Calculated properties

Compound  Space group  Theory  Remark  Mixing energy relative to CsNa2F3 and CsLi2F3 in the Immm structure [meV atom⁻¹]
monoclinic Li3NaCs2F6  C2  DFT-PBEsol  doubtful: the cell and its end members may not have kept one structure  6.745
CsNaLiF3  I4mm  PET-MAD-S 1.6 (machine-learned potential)  doubtful: the cell and its end members may not have kept one structure  8.053